Simulation summary

Within DFT (LDA), Cu2CdHfSe4 (P1, no. 1) (remark: doubtful: it includes the strain energy of another functional's geometry) is found to have a ΔHf of -0.46 eV per atom.

Within DFT (PBEsol), rhombohedral bismuth iron oxide (+1% biaxial strain in the (11-20) plane) is found to have a calculated band gap Eg of 0.89 eV.

In the lab, unstrained Fe0.7Ni0.3 (alloy) shows a saturation moment per atom of 2.272 μB (2 K, mean moment, mainly bcc with minor fcc before annealing). Fe7Ni3 (C2/m, no. 12) (-1% uniaxial strain along [001]) was studied in BEEF-vdW, where its magnetic moment per atom equals 1.89 μB/atom.

Within EAM (force field), Ta3AgAu (Fmm2, no. 42) (Fmm2 order) (remark: doubtful: it relaxed to a cell whose proportions differ from the given one's by over 8%) is found to have a bulk modulus B of 149 GPa.

TaNb2MoC4 (Cm, no. 8) (+1.8% shear strain between [100] and [010]) was studied in DFT (PBEsol), where its density of electronic states g(E) within roughly 0.2 eV on either side of the Fermi level equals 0.315 states/eV per atom, its E_strain equals 3.014 meV atom⁻¹ and its shearing stress (τ) equals 4.950 GPa.

Zr2Ru6C (Fm-3m, no. 225) was studied in AM05 (remark: doubtful: it includes the strain energy of another functional's geometry), where its ΔHf equals -0.31 eV per atom.

Sr5Se4Te (I4/m) was studied in DFT (r2SCAN), where its average volume per atom equals 32.3 Å³ per atom.

Pt3Fe2Co (Pmm2, no. 25) was studied in DFT (PBEsol), where its density of electronic states g(E) within roughly 0.2 eV on either side of the Fermi level equals 0.911 states/eV per atom, its spin polarization near EF equals -53.81 % and its largest local spin magnetic moment μ_spin equals 2.743 μ_B.

Ge3SiC2 (Imm2, no. 44) (at 5 GPa) was studied in DFT (PBEsol), where its average volume per atom equals 14.8 Å³ per atom.

Ba2CoNiSb2 (P-6m2) was studied in hybrid DFT (HSE06), where its magnetic moment per atom equals 0.36 μB/atom.

Pb2NbIrO6 (Fm-3m, no. 225) was studied in DFT (r2SCAN), where its calculated lowest direct band-gap energy E_dir equals 1.156 eV.

GeSbTe3 (P21/m, no. 11) was studied in rev-vdW-DF2, where its average volume per atom equals 30.3 Å³ per atom.

Within PBEsol+DMFT, Nb2WGe2 (P4/mbm) is found to have a largest local d moment surviving at long times in the paramagnet of 0.087 μ_B, a largest instantaneous d-shell moment m_inst of 1.719 μ_B and a quasiparticle mass enhancement of 1.064.

Within DFT (PBEsol), Ti4NbGa3 (I4/mmm, no. 139) is found to have a R(589 nm) of 58.85 %, a real refractive index (589 nm) of 3.936, an absorption index k at 589 nm of 3.728, a real refractive index (193 nm) of 1.298 and an absorption index k at 193 nm of 2.354.

Within DFT (r2SCAN), Hf3Cu (P4/mmm, no. 123) is found to have a ΔHf of -0.07 eV per atom.

Within SCAN+rVV10, Cs2RbVOF5 (I4mm, no. 107) is found to have a calculated band gap Eg of 1.82 eV.